Calculated properties

PBEsol on rescaled r2SCAN geometries predicts that the point defect Brᵢ in Cu [Fm3̄m, #225] (P_HBr = P_H₂ = 1 bar, solid solution only, compounds not considered) (remark: not checked against measurements; the small cell strains the interstitial, raising its energy) has a log10 of the equilibrium concentration of dissolved Br in atoms per host atom at 100 °C of -84.4, a log10 of the equilibrium concentration of dissolved Br in atoms per host atom at 400 °C of -48.4 and a log10 of the equilibrium concentration of dissolved Br in atoms per host atom at 800 °C of -31.6.
PBEsol on rescaled r2SCAN geometries predicts that interstitial Br in Al3Sc [Pm-3m] (Br takes a site of Al and pushes that atom out, under 1 bar each of HBr and H2, if no compound forms) (remark: not checked against measurements) has a log10 of the equilibrium concentration of dissolved Br in atoms per host atom at 100 °C of -66.8, a log10 of the equilibrium concentration of dissolved Br in atoms per host atom at 400 °C of -38.9 and a log10 of the equilibrium concentration of dissolved Br in atoms per host atom at 800 °C of -25.9.